First-principles data

According to PET-OMat-S (machine-learned potential), trigonal NbCr$_{3}$CN$_{3}$ (P3m1, no. 156) has a formation energy from the elements of -0.45 eV per atom. At the r2SCAN level, trigonal Zr$_{2}$Ni$_{4}$ZnAl (P$\bar{3}$m1, no. 164) shows a formation energy from the elements of -0.53 eV per atom. According to PET-OMat-S (machine-learned potential), Cu7Ni (Fm-3m) has a formation energy from the elements of 0.00 eV per atom. According to r2SCAN, orthorhombic Pb$_{2}$GeO$_{4}$ (Pnma, no. 62) has a formation energy from the elements of -1.54 eV per atom.